{"compound": "aniline adsorbed on a free monolayer of WSe2", "system": "coverage 0.66 per nm², intact", "method": "r²SCAN+rVV10", "shortest adsorbate-surface C(ads)···Se(surf) contact (non-bonded) [angstrom]": 3.48}